Simulation summary

Ba7BiTi20O36 in P1, No. 1 was studied in r²SCAN+U (remark: the magnetic order is undecided), where its net magnetization equals 0.02 Bohr magnetons per atom.
Within r2SCAN, wurtz-stannite Li2CdSiS4 is found to have a net magnetization of 0.00 Bohr magnetons per atom.
Tb2Ni2Cd in Cmmm was studied in r2SCAN (remark: 4f moments left out), where its net magnetization equals 0.00 Bohr magnetons per atom.
Au8(AsO4)7(PO4) in C2, No. 5 was studied in r2SCAN, where its net magnetization equals 0.00 Bohr magnetons per atom.
Within r2SCAN, gray antimony (Sb) is found to have a net magnetization of 0.00 Bohr magnetons per atom.
MgZr(PO4)2·4H2O in P-1 was studied in r²SCAN+rVV10, where its net magnetization equals 0.00 Bohr magnetons per atom.
Cs3VSe4 in I-43m, No. 217 was studied in r2SCAN, where its net magnetization equals 0.00 Bohr magnetons per atom.
Li2Ni3Sb2 in R3m, No. 160 was studied in r2SCAN, where its net magnetization equals 0.00 Bohr magnetons per atom.
Within r2SCAN, Y11RhF36 in P1 is found to have a net magnetization of 0.00 Bohr magnetons per atom.
CaNdTe2 in P4/nmm, No. 129 was studied in r2SCAN (remark: 4f moments left out), where its net magnetization equals 0.00 Bohr magnetons per atom.
Within r²SCAN+rVV10, LiTi3S6 in P-3m1, No. 164 is found to have a net magnetization of 0.00 Bohr magnetons per atom.
Within B3LYP, KBa7W8O32 in P1, No. 1 is found to have a net magnetization of 0.02 Bohr magnetons per atom.
rock-salt SrO in Fm-3m was studied in vdW-DF-cx, where its net magnetization equals 0.00 Bohr magnetons per atom.
beta-cadmium diphosphide in P43212, No. 96 was studied in HSE06, where its net magnetization equals 0.00 Bohr magnetons per atom.
VCoAl in Cmcm was studied in r2SCAN, where its net magnetization equals 0.00 Bohr magnetons per atom.
Within r2SCAN, CaDyZn17 in R3m, No. 160 (remark: 4f moments left out) is found to have a net magnetization of 0.00 Bohr magnetons per atom.